Calculated properties

Cs2MnBr4 (I4/mmm) was studied in DFT-HSE06 (remark: not the ground state), where its G_H equals 6.95 GPa, its aggregate Young's modulus Y (VRH) equals 18.10 GPa, its elastic stiffness coefficient c11 equals 28.77 GPa, its elastic stiffness coefficient c12 equals 7.73 GPa, its elastic stiffness coefficient c13 equals 9.15 GPa and its elastic stiffness coefficient c33 equals 27.82 GPa.